| Crystal | System | Theory | Remark | Result |
|---|---|---|---|---|
| amorphous SiO2 with 4.1 F per nm² | surface Si atom (bonded to 2 F and 2 O; 1.5 Å below the surface's top heavy atom) | r²SCAN on r²SCAN+rVV10 geometries | one small patch, and a learned potential made the glass; the surface is metastable, as it has a lower form | initial-state Bader charge of Si (no core hole) 3.25 e; Si Bader charge (core-hole state, incl. hole charge) 3.57 e |
| bare Si(100) in the p(2×2) buckled-dimer reconstruction | surface Si atom (bonded to 3 Si, and to N of the adsorbate; 0.2 Å below the adsorbate-free surface's top heavy atom) beside reacted SiMe3(NHSiMe3) (split into C3H9Si (on Si) and C3H10NSi (on Si)), coverage = 0.85/nm2 | r²SCAN on r²SCAN+rVV10 geometries | other products may be lower | initial-state Bader charge of Si (no core hole) 0.92 e; Si Bader charge (core-hole state, incl. hole charge) -0.23 e |
| β-trisilicon tetranitride | V_Si–Hᵢ, net charge -3 e | DFT (r2SCAN) | - | mean Bader charge on 2 Si atoms at 3.1 Å from the defect centre 3.07 e; mean Bader charge on 2 N atoms at 3.2 Å from the defect centre -2.31 e; mean Bader charge on 2 Si atoms at 3.2 Å from the defect centre 3.07 e |
| 4H-carborundum | P_Si–Cᵢ, 4H phase, q = -1, Si lattice site with 4 Si–C distances of 1.89–1.90 Å | DFT (r2SCAN) | - | Bader atomic charge at a single Si site (distance to defect centre: 2.7 Å) 2.78 e; Bader atomic charge at a single Si site (distance to defect centre: 2.8 Å) 2.77 e; Bader atomic charge at a single Si site (distance to defect centre: 3.1 Å) 2.76 e; mean Bader charge on 2 Si atoms at 3.2 Å from the defect centre 2.76 e; mean Bader charge on 2 C atoms at 3.2 Å from the defect centre -2.72 e; mean Bader charge on 2 Si atoms at 3.6 Å from the defect centre 2.74 e |